First-principles data

scandium monohydride (space group P3̄m1) by DFT-PBEsol => line resistivity at 8 nm linewidth and 300 K (square cross-section) 35.3 μΩ-cm
1T-platinum ditelluride by r2SCAN+rVV10 => spectrally averaged (700–1350 nm) volume-normalised absorption of a small nanosphere in water 4.1 μm² per μm³, spectrally averaged (400–700 nm) volume-normalised absorption of a small nanosphere in water 13.9 μm² per μm³
AlBePt (space group F4̄3m) by a learned potential, which relaxed it where DFT didn't => MLIP-relaxed volume 14.97 Å³/atom, formation energy after relaxation with a machine-learned potential only -0.521 eV atom⁻¹, ML-predicted energy above hull at the ML-relaxed geometry 295 meV per atom
PdP₄S₄ (space group P4₂/n) by r2SCAN+rVV10 => mass per unit volume 3.25 g/cm3, formation energy ΔEcp relative to the most competing phases 160 meV per atom, cohesive energy Ec 3.59 eV atom⁻¹, D(EF) 0.02 per eV per atom
TlRbI₃Br (space group I4mm) by DFT (r2SCAN) => volume per atom 45.3 Å³/atom
ThK₂Sb₂ (space group P3̄m1) by DFT (r2SCAN) => high-frequency dielectric constant ε∞ 9.17
lithium tetrahydroborate (space group I4̄) by r2SCAN+rVV10 => net magnetic moment μ 0.00 μB/atom
AlAuCa (space group Pnma) by DFT (r2SCAN) => volume per atom 21.2 Å³/atom
HgBa₇Te₆ (space group C2/m) by DFT-PBE => volume per atom 44.1 Å³/atom
ZrCu₂Cl₆ (space group R3̄) by r2SCAN+D4 => volume per atom 23.0 Å³/atom
stannite SnHgCu₂Se₄ (space group I4̄2m), element: Cu by r2SCAN, harmonic => lowest Γ-point optical phonon frequency (r2SCAN, negative if imaginary) 36 cm^-1, maximum Γ-point phonon frequency ω_max (r²SCAN, no non-analytic term correction) 229 cm^-1, DFT (r2SCAN) frequency of the lowest-lying period-doubling lattice mode (imaginary taken as negative) 28 cm^-1, phonon ω_min (r2SCAN, negative if imaginary, else 0) 0 cm^-1, highest lattice vibrational frequency from the r2SCAN meta-GGA 234 cm^-1, centre of gravity of the r²SCAN vibrational density of states 127 cm^-1
CeSiO4 (space group I41/amd) by DFT (r2SCAN) => mass per unit volume 5.06 g/cm3, formation energy ΔEcp relative to the most competing phases 22 meV per atom, cohesive energy Ec 6.68 eV atom⁻¹
tungsten oxytribromide (space group Immm) by DFT-PBEsol => volume per atom 26.5 Å³/atom
Ac3Ir (space group P-3m1) by DFT (r2SCAN) => logarithmic moment ω_log of the Eliashberg spectral function at the r2SCAN level 4.4 meV, clean-limit London penetration depth (r2SCAN) 97 nm, r2SCAN superconducting coherence length in the clean limit 165 nm, r2SCAN superconducting gap anisotropy on the Fermi surface 103 %, λ⟨ω²⟩ (r2SCAN) 22 meV²
Bi3O2S2Cl (space group I4mm) by r2SCAN+D4 => formation energy -1.04 eV atom⁻¹
KCu2BeS3 (space group Pmm2) by DFT (r2SCAN) => formation energy -0.72 eV atom⁻¹
Mn₃MgS₄ (space group Pm3̄m) by DFT (r2SCAN) => volume per atom 17.4 Å³/atom
Mg₃O (space group P6₃/mmc) by DFT-PBE => mass per unit volume 2.30 g/cm3, formation energy ΔEcp relative to the most competing phases 202 meV per atom, cohesive energy Ec 3.04 eV atom⁻¹, D(EF) 0.25 per eV per atom
BiSrNaI₂ (space group I4/mmm) by r2SCAN+rVV10 => volume per atom 34.5 Å³/atom
Zr₃UC₄ (space group Pm3̄m) by DFT (r2SCAN) => theoretical Eg 0.00 eV
CuCaGe (space group P6̄m2) by DFT (r2SCAN) => width of the transparency window above the lowest plasmon 0.20 eV, spectral bandwidth of optical hyperbolicity 0.29 eV, CIELAB chroma 11, lightness in CIE L*a*b* colour space 73, CIELAB a* 9, b* -7
Ra2PbF6 (space group I4/mmm) by r2SCAN+rVV10 => mass per unit volume 7.19 g/cm3, formation energy ΔEcp relative to the most competing phases 21 meV per atom, cohesive energy Ec 4.89 eV atom⁻¹
silver tetrachloroaurate (space group C2/c) by HSE06+D3 => net magnetic moment μ 0.00 μB/atom
CaCo2Si2 (space group I4/mmm), pair: Co Si by a learned potential, in random cells that it relaxed and DFT didn't => E_ord (MLIP energies, cells relaxed with the MLIP and not DFT) 341 meV per atom